lone Bi ad-atom on Mo(100) | DFT (PBEsol) (remark: the same calculation in r2SCAN+rVV10 missed its lab check on metal adatoms) | E_ad, free-atom reference (negative for exothermic adsorption) -5.126 eV
lone Ni ad-atom on Cu(110) | DFT (PBEsol) (remark: the same calculation in r2SCAN+rVV10 missed its lab check on metal adatoms) | E_ad, free-atom reference (negative for exothermic adsorption) -4.474 eV